Computed values

## Y3Hf4N8 (space group C2/m), neutral N vacancy, N-rich
DFT (r2SCAN) results
ΔEf: 3.39 eV

## PdO2 (space group P-3m1, trigonal), neutral O vacancy (V_O), O-rich chemical potentials
DFT (r2SCAN) results
ΔEf: 1.78 eV

## BiIn7K2 (space group P4mm, tetragonal), neutral In vacancy (V_In), In-rich chemical potentials
r²SCAN+rVV10 results
ΔEf: 0.43 eV

## GaNaO2 (space group R-3m, rhombohedral), neutral O vacancy (V_O), O-rich chemical potentials
hybrid DFT (HSE06) results
ΔEf: 5.54 eV

## Al2RhTc (space group Fm-3m, cubic), neutral Al vacancy (V_Al), Al-rich chemical potentials
DFT (r2SCAN) results
ΔEf: 3.16 eV

## BiLiS2 (space group R-3m, rhombohedral), neutral S vacancy (V_S), S-rich chemical potentials
r²SCAN+rVV10 results
ΔEf: 2.08 eV

## Ti5ZrC3 (space group C2/m, monoclinic), neutral Zr vacancy (V_Zr), Zr-rich chemical potentials
DFT (r2SCAN) results
ΔEf: 4.62 eV

## Ti8O13 (space group R-3, rhombohedral), neutral Ti vacancy (V_Ti), Ti-rich chemical potentials
r²SCAN+rVV10 results
ΔEf: 2.50 eV

## BiNaF6 (space group R-3, rhombohedral), neutral Bi vacancy (V_Bi), Bi-rich chemical potentials
r²SCAN+rVV10 results
ΔEf: 13.77 eV

## InBiS2 (space group P21/m, monoclinic), neutral Bi vacancy (V_Bi), Bi-rich chemical potentials
DFT (r2SCAN) results
ΔEf: 0.73 eV

## Mo2ScO6 (space group P42/mnm, tetragonal), neutral O vacancy (V_O), O-rich chemical potentials
DFT (r2SCAN) results
ΔEf: 5.31 eV

## RuTeSe (space group P213, cubic), neutral Te vacancy (V_Te), Te-rich chemical potentials
r²SCAN+rVV10 results
ΔEf: 4.12 eV

## TiBi2O5 (space group Cmc21, orthorhombic), neutral Bi vacancy (V_Bi), Bi-rich chemical potentials
r²SCAN+rVV10 results
ΔEf: 6.21 eV

## Sb3Te (space group Cmcm, orthorhombic), neutral Te vacancy (V_Te), Te-rich chemical potentials
r²SCAN+rVV10 results
ΔEf: 0.90 eV

## ZnMg4Se5 (space group Cmc21, orthorhombic), neutral Zn vacancy (V_Zn), Zn-rich chemical potentials
DFT (r2SCAN) results
ΔEf: 4.25 eV

## CdDyCsSe3 (space group Cmcm, orthorhombic), neutral Se vacancy (V_Se), Se-rich chemical potentials
r²SCAN+rVV10 results
ΔEf: 2.81 eV

## cubic TiPbO3, neutral O vacancy (V_O), O-rich chemical potentials
DFT (r2SCAN) results
ΔEf: 4.31 eV

## KV4O8 (space group I4/m), neutral O vacancy, O-rich
DFT (r2SCAN) results
ΔEf: 3.57 eV

## Na3AsSe3 (space group P213, cubic), neutral Se vacancy (V_Se), Se-rich chemical potentials
DFT (r2SCAN) results
ΔEf: 2.10 eV

## Sc2PtGe (space group P21/m), neutral Pt vacancy, Pt-rich
DFT (r2SCAN) results
ΔEf: 3.04 eV

## Sb4AsTe7 (space group P-3m1, trigonal), neutral Te vacancy (V_Te), Te-rich chemical potentials
r²SCAN+rVV10 results
ΔEf: 0.47 eV

## LiNbO3-type TiZnO3, neutral O vacancy (V_O), O-rich chemical potentials
hybrid DFT (HSE06) results
ΔEf: 5.20 eV

## SnHgCu2TeSe3 (space group Cm, monoclinic), neutral Cu vacancy (V_Cu), Cu-rich chemical potentials
r²SCAN+rVV10 results
ΔEf: 0.35 eV

## ScTlS2 (space group P63/mmc, hexagonal), neutral S vacancy (V_S), S-rich chemical potentials
DFT (r2SCAN) results
ΔEf: 3.70 eV

## HfSe3 (space group P21/m, monoclinic), neutral Se vacancy (V_Se), Se-rich chemical potentials
HSE06+D3 results
ΔEf: 0.74 eV

## Co4Fe5Ge (space group C2/m, monoclinic), neutral Co vacancy (V_Co), Co-rich chemical potentials
DFT (r2SCAN) results
ΔEf: 1.56 eV

## BiTaO4 (space group P-1), neutral O vacancy, O-rich
DFT (r2SCAN) results
ΔEf: 4.25 eV

## AlPdGd (space group Pnma, orthorhombic), neutral Pd vacancy (V_Pd), Pd-rich chemical potentials
DFT (r2SCAN) results
ΔEf: 2.81 eV

## Ga2Fe3Mn3 (space group Pmmm, orthorhombic), neutral Fe vacancy (V_Fe), Fe-rich chemical potentials
DFT (r2SCAN) results
ΔEf: 1.15 eV

## BaCo2(AsO4)2 (space group R-3), neutral O vacancy, O-rich
r²SCAN+U results
ΔEf: 2.43 eV

## Pd4La3Ge4 (space group Immm, orthorhombic), neutral La vacancy (V_La), La-rich chemical potentials
DFT (r2SCAN) results
ΔEf: 4.27 eV

## Ba2ZnP2 (space group Ibam), neutral Zn vacancy, Zn-rich
DFT (r2SCAN) results
ΔEf: 1.65 eV